According to r2SCAN + SOC, lanthanum stannate [#227] has a spin-orbit splitting energy Δ0 of the valence band of 0.019 eV, a valence-band spin splitting of 0.00 meV, a VB spin-splitting coefficient α of 0.00 eV Å, a CB spin splitting of 0.00 meV and a k-linear conduction-band spin-splitting coefficient of 0.00 eV Å. According to r2SCAN + SOC, Cu2AlBSe4 [#82] has a spin-orbit splitting energy Δ0 of the valence band of 0.14 eV, a valence-band spin splitting of 18 meV, a VB spin-splitting coefficient α of 0.29 eV Å and a CB spin splitting of 0.00 meV. At the r2SCAN + SOC level, defect chalcopyrite cadmium selenogallate [#82] shows a spin-orbit splitting energy Δ0 of the valence band of 0.39 eV, a valence-band spin splitting of 0.00 meV and a CB spin splitting of 0.00 meV. At the r2SCAN + SOC level, Zr2Ru3Bi2 [#160] shows a spin-orbit splitting energy Δ0 of the valence band of 0.18 eV, a valence-band spin splitting of 0.00 meV, a VB spin-splitting coefficient α of 0.15 eV Å and a CB spin splitting of 18 meV. At the r2SCAN + SOC level, HfSe2S [#11] shows a spin-orbit splitting energy Δ0 of the valence band of 0.16 eV, a valence-band spin splitting of 0.00 meV, a VB spin-splitting coefficient α of 0.00 eV Å, a CB spin splitting of 0.00 meV and a k-linear conduction-band spin-splitting coefficient of 0.00 eV Å. According to r2SCAN + SOC, ScRhF6 [R-3] has a spin-orbit splitting energy Δ0 of the valence band of 0.24 eV, a valence-band spin splitting of 0.00 meV, a VB spin-splitting coefficient α of 0.00 eV Å, a CB spin splitting of 0.00 meV and a k-linear conduction-band spin-splitting coefficient of 0.00 eV Å. At the r2SCAN + SOC level, ZnSc2Se4 [Fd-3m] shows a spin-orbit splitting energy Δ0 of the valence band of 0.42 eV, a valence-band spin splitting of 0.00 meV, a VB spin-splitting coefficient α of 0.00 eV Å, a CB spin splitting of 0.00 meV and a k-linear conduction-band spin-splitting coefficient of 0.00 eV Å. According to r2SCAN + SOC, Mg2HgZn2Se5 [I-4m2] has a spin-orbit splitting energy Δ0 of the valence band of 0.31 eV, a valence-band spin splitting of 1 meV, a VB spin-splitting coefficient α of 0.07 eV Å, a CB spin splitting of 0.00 meV and a k-linear conduction-band spin-splitting coefficient of 0.07 eV Å. At the r2SCAN + SOC level, Cs2TlRhF6 [#225] shows a spin-orbit splitting energy Δ0 of the valence band of 0.24 eV, a valence-band spin splitting of 0.00 meV, a VB spin-splitting coefficient α of 0.00 eV Å, a CB spin splitting of 0.00 meV and a k-linear conduction-band spin-splitting coefficient of 0.00 eV Å. At the r2SCAN + SOC level, Zn3BeS4 [P-43m] shows a spin-orbit splitting energy Δ0 of the valence band of 0.065 eV, a valence-band spin splitting of 0.00 meV and a CB spin splitting of 0.00 meV. According to r2SCAN + SOC, Ba2ZnSb2 [Ibam] has a spin-orbit splitting energy Δ0 of the valence band of 0.63 eV, a valence-band spin splitting of 0.00 meV, a VB spin-splitting coefficient α of 0.00 eV Å, a CB spin splitting of 0.00 meV and a k-linear conduction-band spin-splitting coefficient of 0.00 eV Å. At the r2SCAN + SOC level, Cd2TeSe [#115] shows a spin-orbit splitting energy Δ0 of the valence band of 0.62 eV, a valence-band spin splitting of 0.00 meV and a CB spin splitting of 0.00 meV.